First-principles data

C4Mo3Nb3 [P4mm], under 2.5 GPa by SCAN => density of states within about 0.2 eV of the Fermi level 0.446 states/eV per atom
MoW2Zr [P2/m], under 20 GPa by DFT-PBEsol => density of states within about 0.2 eV of the Fermi level 0.668 states/eV per atom, mean Fermi velocity 5.684 10⁵ m/s
TaN [P-62m], +3% biaxial strain in the (0001) plane, other dimensions held by DFT-PBEsol => density of states within about 0.2 eV of the Fermi level 0.105 states/eV per atom, energy relative to the unstrained cell 45.01 meV/atom, mean in-plane stress, positive in tension 20.56 GPa
NNi4 [P-43m] by WC => density of states within about 0.2 eV of the Fermi level 0.883 states/eV per atom
β-tin Ge [I41/amd] by SCAN => density of states within about 0.2 eV of the Fermi level 0.399 states/eV per atom, mean Fermi velocity 13.66 10⁵ m/s
1T-PtSe2 [P-3m1], (0001) in-plane biaxial strain of -0.75% by PBE+D3(BJ) => density of states within about 0.2 eV of the Fermi level 0.244 states/eV per atom, energy relative to the unstrained cell 1.357 meV/atom, mean in-plane stress, positive in tension -1.469 GPa
TaMoC2 [P4/mmm] by optB86b-vdW => density of states within about 0.2 eV of the Fermi level 0.468 states/eV per atom, mean Fermi velocity 6.762 10⁵ m/s, shear modulus (Hill average) 201.8 GPa, Young's modulus (Hill average) 504.7 GPa, elastic constant C11 601.7 GPa, elastic constant C12 293.7 GPa
Ba2HfO6Re [P4/mmm] by DFT (LDA) => density of states within about 0.2 eV of the Fermi level 0.238 states/eV per atom
MnNi6Pt [P4/mmm], ε_[110] = -1%, uniaxial by DFT-PBEsol => density of states within about 0.2 eV of the Fermi level 1.579 states/eV per atom, spin polarisation near the Fermi level -30.17 %, largest spin moment on one atom 3.084 μB, energy relative to the unstrained cell 1.017 meV/atom, uniaxial stress, positive in tension -2.930 GPa
PdRuSi [P-62m], (0001) in-plane biaxial strain of +2% by DFT-PBE => density of states within about 0.2 eV of the Fermi level 0.960 states/eV per atom, spin polarisation near the Fermi level -5.57 %, largest spin moment on one atom 0.148 μB
Fe4Ni2Pt [R-3m], using the Fe4CoNi2 cell parameters by DFT-PBE => density of states within about 0.2 eV of the Fermi level 1.083 states/eV per atom, spin polarisation near the Fermi level -64.13 %, largest spin moment on one atom 2.718 μB
WMoCo6 [P-6m2], +3% uniaxial strain along [11-20], other dimensions held by DFT-PBE => density of states within about 0.2 eV of the Fermi level 0.713 states/eV per atom, spin polarisation near the Fermi level -21.39 %, largest spin moment on one atom 0.409 μB, uniaxial stress, positive in tension 12.32 GPa
CdPb2SeTe2 [I4mm], (001) biaxial strain, ε_∥ = +3%, ε_⊥ = 0 by DFT-r2SCAN (remark: doubtful) => density of states within about 0.2 eV of the Fermi level 0.028 states/eV per atom
GaInSe2Te [R3m] by vdW-DF-C09 => density of states within about 0.2 eV of the Fermi level 0.251 states/eV per atom
CSb4Zr4 [I4/mmm] by DFT-PBE => density of states within about 0.2 eV of the Fermi level 0.784 states/eV per atom
PdNiGe2 [Pmn21], -1.2% uniaxial strain along [010] by DFT-PBEsol => density of states within about 0.2 eV of the Fermi level 0.309 states/eV per atom, uniaxial stress, positive in tension -1.696 GPa